Calculated properties

Within r2SCAN-L, tetragonal Ca2MgNi4Sn3 in P-4m2 is found to have a near-Fermi-level density of states (DOS, window half-width ≈ 0.2 eV) of 0.644 states/eV per atom.
Within DFT (r2SCAN), tetragonal K3Na2AuO2Te in P-4m2 ((001)-plane biaxial strain: +2%, cell clamped out of plane) is found to have a calculated bandgap of 1.8 eV.
Within HSE06+D3, orthorhombic Br3F in Cmc2_1 is found to have a calculated bandgap of 3.0 eV.
tetragonal Sr4Al5La in P4/mmm was studied in SOGGA, where its V/N equals 29 Å^3/atom.
Within DFT (PBEsol), tetragonal Ba2SnZr3O9 in P4/mmm is found to have a V/N of 14 Å^3/atom.
Within SOGGA, epsilon-Au3In (biaxially strained by +1.5% in the (001) plane) is found to have a calculated bandgap of 0.0 eV.
Within DFT (r2SCAN), monoclinic TiNb3Co2Si4 in C2 is found to have a V/N of 14 Å^3/atom.
orthorhombic LiTlO in Pmmn was studied in HSE06+D3, where its V/N equals 16 Å^3/atom.
Within DFT (PBEsol), cubic Cs2SiF6 in Fm-3m (in the unit cell of Cs2GeF6) is found to have a lowest zone-center optical phonon frequency (negative if imaginary) of 55.67 cm-1, a mean clamped-ion dielectric constant of 2.016, a polarization-averaged long-wavelength refractive index of 1.420 and an optical anisotropy Δn (n_e − n_o) of 0.000. Experiment gives unstrained Cs2SiF6 (Fm-3m) a refractive index of 1.3847 (at 589 nm).
monoclinic LaBiO4 in C2/c (+1% strain applied along the [010] axis) was studied in hybrid DFT (HSE06), where its longest Bi bond length in the first coordination shell equals 2.362 angstrom and its mean lateral strain ε_lat equals -0.255 %.
rhombohedral In5NAs3Sb in R3m was studied in DFT (PBEsol), where its V/N equals 27 Å^3/atom.
Within MS-B86bl, monoclinic La8Cu2Ag in C2/m ((010)-plane biaxial strain: -2.4%, cell clamped out of plane) is found to have a near-Fermi-level density of states (DOS, window half-width ≈ 0.4 eV) of 1.020 states/eV per atom.